Calculated properties

compound & space group & case & functional & remark & result \\
\hline
ZrIn$_{31}$Sn$_{16}$S$_{16}$ & #3 & - & r2SCAN+rVV10 & - & energy of formation -0.3 eV/atom \\
InGa$_3$Se$_4$ & #186 & - & r²SCAN & - & calculated band gap 1.3 eV \\
ZnSc2O4 & Fd-3m & - & HSEsol & - & calculated band gap 4.9 eV \\
Ba2LaRuO6 & C2/m & - & r²SCAN & - & density 6.47 g/cm³; energy above competing phases -30 meV/atom; cohesive energy 5.79 eV/atom \\
Zr$_2$As$_3$Se & #99 & - & r²SCAN & - & net moment 0.0 μB/atom \\
Cu$_2$ZnGeTe$_4$ & #121 & (001) slab & the study of adsorption in HSE06+D4 (starting from r2SCAN's structures) & - & adsorption energy of S by HSE06+D4 0.70 eV \\
Y6C2N & C2/m & - & r²SCAN & - & density 4.71 g/cm³; energy above competing phases 21 meV/atom; cohesive energy 5.66 eV/atom; states at Fermi level 0.54 per eV per atom \\
(331) double perovskite Ba2MnWO6 surface & - & - & r2SCAN+U & may be polar & surface energy 1.1 J/m2 \\
La$_2$SiAs & #63 & (010) slab & r²SCAN & - & adsorption energy of whole H2 in r2SCAN -0.14 eV \\
TiSn$_7$O$_{16}$ & #47 & - & HSE06 & - & calculated band gap 3.4 eV \\
V$_2$FeGe & #40 & (122) slab & r²SCAN & - & surface energy 2.2 J/m2 \\
PbBiVO$_5$ & #12 & - & r²SCAN & - & volume 15 Å³/atom \\